Computed values

| Compound | Case | Method | Remark | Isotropic hyperfine coupling a_iso of gallium-69 [MHz] | ⁶⁹Ga hyperfine tensor eigenvalue closest to zero [MHz] | Principal ⁶⁹Ga HFCC (middle in magnitude) [MHz] | Principal value of A(⁶⁹Ga) with the largest magnitude [MHz] |
|---|---|---|---|---|---|---|---|
| amorphous Ga-Zn mixed oxide with a molar Ga-to-Zn ratio of 1:5 | Ga atom (neighbours O at 1.80, 1.83 and 1.89 Å; H at 1.58 Å; nearest metal Zn at 2.82 Å; 1.58 Å from the defect) at an O vacancy holding one H (charge 0; as H on metal; the missing O was bonded to 2 Ga and 1 Zn; nearest metals Ga at 1.8 Å, Ga at 1.8 Å, Zn at 1.9 Å, Zn at 3.3 Å and Zn at 3.4 Å) | r2SCAN meta-GGA | not checked against measurements; a learned potential made the glass; it may ionize in a larger cell; this method's Ga and In couplings were 30 to 70% too small in two measured radicals; the isotropic part lacks core polarization; this form is never the stable one in HSE06 | 24.3 | 15.5 | 18.5 | 39.0 |
| am-Ga2O3 | Ga atom (neighbours O at 1.93, 1.94, 1.95 and 2.09 Å; nearest metal Ga at 2.97 Å; 1.82 Å from the defect) with the most spin in its sphere at an O vacancy holding one H (charge 0; as H on metal; the missing O was bonded to 3 Ga; nearest metals Ga at 1.6 Å, Ga at 1.8 Å, Ga at 2.3 Å, Ga at 3.3 Å and Ga at 3.7 Å) | r2SCAN meta-GGA | not checked against measurements; a learned potential made the glass; this method's Ga and In couplings were 30 to 70% too small in two measured radicals; the isotropic part lacks core polarization; this form is never the stable one in HSE06 | 2925 | 2865 | 2867 | 3044 |
| InGaZnO4 (amorphous, low density, 4.75 g/cm³) | Ga atom (neighbours O at 1.84, 1.86, 1.91 and 1.94 Å; nearest metal Ga at 2.81 Å; 4.01 Å from the defect) at an O vacancy with two H 3.0 Å away (charge +1; as H2; the missing O was bonded to 1 Ga and 2 Zn; the metals nearest to the vacant site are Ga at 1.8 Å, Zn at 2.6 Å, Zn at 2.8 Å, In at 3.1 Å and Ga at 3.7 Å) | r2SCAN meta-GGA | not checked against measurements; a learned potential made the glass; the structure isn't a minimum in HSE06; this method's Ga and In couplings were 30 to 70% too small in two measured radicals; the isotropic part lacks core polarization; this form is never the stable one in HSE06 | 33.1 | 31.7 | 32.8 | 34.6 |
| amorphous Ga-Zn oxide (Ga:Zn = 1:2) | Ga atom (neighbours O at 1.86, 1.88, 1.89, 2.01 and 2.04 Å; nearest metal Ga at 2.84 Å; 4.55 Å from the defect) at an O vacancy (charge +1; the missing O was bonded to 1 Ga and 2 Zn; nearest metals Ga at 1.6 Å, Zn at 1.9 Å, Zn at 2.1 Å, Ga at 2.9 Å and Zn at 3.4 Å) | LAK on r2SCAN geometries | not checked against measurements; a learned potential made the glass; the isotropic part lacks core polarization; this form is never the stable one in HSE06 | 68.5 | 64.3 | 64.4 | 76.8 |
| amorphous Ga-Zn mixed oxide with a molar Ga-to-Zn ratio of 1:1 | Ga atom (neighbours O at 1.79, 1.85 and 1.87 Å; H at 1.64 Å; nearest metal Zn at 3.01 Å; 1.64 Å from the defect) at an O vacancy holding one H (charge 0; as H on metal; the missing O was bonded to 2 Ga and 1 Zn; nearest metals Ga at 1.7 Å, Ga at 1.9 Å, Zn at 2.3 Å, Zn at 3.0 Å and Zn at 3.3 Å) | r2SCAN meta-GGA | not checked against measurements; a learned potential made the glass; it may ionize in a larger cell; this method's Ga and In couplings were 30 to 70% too small in two measured radicals; the isotropic part lacks core polarization; this form is never the stable one in HSE06 | 634 | 603 | 604 | 694 |
| amorphous In-Ga-Zn oxide (In:Ga:Zn = 2:3:1) | Ga atom (neighbours O at 1.82, 1.84 and 1.85 Å; nearest metal In at 2.96 Å; 2.19 Å from the defect) at an O vacancy with one H 4.0 Å away (charge 0; as H on metal; the missing O was bonded to 2 In and 2 Ga; the metals nearest to the vacant site are In at 1.7 Å, Zn at 1.8 Å, Ga at 2.2 Å, Ga at 3.2 Å and Ga at 3.6 Å) | HSE06 on r2SCAN geometries | not checked against measurements; a learned potential made the glass; it may ionize in a larger cell; this method's Ga and In couplings were 30 to 70% too small in two measured radicals; the isotropic part lacks core polarization; this form is never the stable one in HSE06 | 623 | 576 | 583 | 709 |